rev-vdW-DF2 gives Ir(acac)(CO)₂* → Ir(CO)₂* + acac* on Ir(111) with 23.0 B per nm² preadsorbed (1.61 nm² cell, acac: acetylacetonate) (remark: the layer has a lower arrangement that the search missed; the search may have missed a lower arrangement of the layer; DFT didn't follow the whole path) an Ir-O bond length in the transition state (breaking bond) of 2.79 Å, an imaginary frequency of the transition state (magnitude, rigid slab) of 205 1/cm, a Bader charge on the adsorbate in the transition state (net) of -1.04 e and a ΔE_ZPE‡ for the forward reaction of -0.06 eV.